DFT results

A S dopant on a Si site (S_Si) in 4H-silicon carbide (4H polytype, charge -2, C1 symmetry, atom: the defect's S, with 2 C as neighbours) was studied in RPBE at r2SCAN's lattice, where its highest single-atom vibrational wavenumber with all other atoms frozen equals 344 cm⁻¹.
An Y–N defect pair (Y_Zr–N_O) in ordered Hf₀.₅Zr₀.₅O₂ in Pc (polar orthorhombic phase, Hf and Zr in alternate (001) planes, charge +3, at a 3-fold site of O, C1 symmetry, atom: the defect's N, with 2 O, 2 Hf and 1 Y as neighbours) was studied in r²SCAN, where its highest single-atom vibrational wavenumber with all other atoms frozen equals 902 cm⁻¹, its ν̃_E (intermediate-stiffness axis, all other atoms fixed) equals 799 cm⁻¹ and its single-atom vibrational frequency in the softest direction with all other atoms frozen equals 437 cm⁻¹.
Within r²SCAN, a Ti–C defect pair (Ti_Hf–C_O) in polar orthorhombic hafnium oxide in Pca2₁ (charge +2, at a 3-fold site of O, C1 symmetry, atom: the defect's C, with 2 O, 1 Ti and 1 Hf as neighbours) is found to have a highest single-atom vibrational wavenumber with all other atoms frozen of 853 cm⁻¹, a ν̃_E (intermediate-stiffness axis, all other atoms fixed) of 608 cm⁻¹ and a single-atom vibrational frequency in the softest direction with all other atoms frozen of 599 cm⁻¹.
Within r²SCAN, a H–N defect pair (Hᵢ–N_C) in diamond (carbon) (charge +1, C3v symmetry, atom: the defect's H, with 1 N and 1 C as neighbours) is found to have a highest single-atom vibrational wavenumber with all other atoms frozen of 2569 cm⁻¹, a ν̃_E (intermediate-stiffness axis, all other atoms fixed) of 1119 cm⁻¹ and a single-atom vibrational frequency in the softest direction with all other atoms frozen of 1114 cm⁻¹.
Within r²SCAN, a Si–Li defect pair (Si_Ga–Li_Ga) in wurtzite gallium nitride in P6₃mc (charge 0, Cs symmetry, atom: the defect's Si, with 4 N as neighbours) is found to have a highest single-atom vibrational wavenumber with all other atoms frozen of 578 cm⁻¹, a ν̃_E (intermediate-stiffness axis, all other atoms fixed) of 528 cm⁻¹ and a single-atom vibrational frequency in the softest direction with all other atoms frozen of 517 cm⁻¹.
Within r²SCAN, a Zn–S defect pair (Zn_Ga–S_As) in ZB gallium arsenide (charge 0, C3v symmetry, atom: the defect's S, with 3 Ga and 1 Zn as neighbours) is found to have a highest single-atom vibrational wavenumber with all other atoms frozen of 250 cm⁻¹, a ν̃_E (intermediate-stiffness axis, all other atoms fixed) of 250 cm⁻¹, a single-atom vibrational frequency in the softest direction with all other atoms frozen of 231 cm⁻¹ and an Einstein wavenumber ν̃_E in the stiffest direction with the remaining atoms held fixed (supercell of 64 sites, one k-point) of 249 cm⁻¹.
A vacancy–Si defect pair (V_Al–Si_Al) in corundum (alumina) (charge 0, C3 symmetry, atom: the defect's Si, with 6 O as neighbours) was studied in RPBE at r2SCAN's lattice, where its highest single-atom vibrational wavenumber with all other atoms frozen equals 502 cm⁻¹.
Within r²SCAN, a S–N defect pair (S_O–N_O) in wurtzite zinc oxide (charge -1, C1 symmetry, atom: the defect's N, with 4 Zn as neighbours) is found to have a highest single-atom vibrational wavenumber with all other atoms frozen of 628 cm⁻¹, a ν̃_E (intermediate-stiffness axis, all other atoms fixed) of 599 cm⁻¹ and a single-atom vibrational frequency in the softest direction with all other atoms frozen of 590 cm⁻¹.